First-principles data

PBEsol gives a Sb(Si) center in Pt2GeSi (Pmc2_1, #26) (doped with 25% antimony, biaxially strained by +1% in the ordered crystal's own (001) plane) a lattice constant a of 3.688 Å, a lattice constant b of 6.091 Å, a lattice constant c of 5.799 Å, a mean distance from the doped site to its 8 nearest neighbours of 2.811 Å and a change in volume per atom of 3.390 %.
PBEsol predicts that AuCu3Sn4 (Cmce, #64) has a lattice constant a of 8.326 Å, a lattice constant b of 14.54 Å and a lattice constant c of 5.142 Å.
PBE gives a Ge(Sb) center in AlGa3Sb4 (P-43m, #215) (with 12.5% germanium) a lattice constant a of 6.156 Å, a mean distance from the doped site to its 4 nearest neighbours of 2.512 Å and a change in volume per atom of -2.585 %.
PBEsol gives 2H-barium cobaltate a lattice constant a of 5.626 Å, a lattice constant c of 4.705 Å, a density of 6.291 g/cm³, a mean distance to the nearest neighbour of 2.057 Å and a mean distance from Co to its 6 nearest neighbours of 1.866 Å. Measurements on BaCoO3 (P63/mmc) find a = 5.652, c = 4.763 Å (hexagonal) and a density of 6.1 g/cm³ (BaNiO3 type).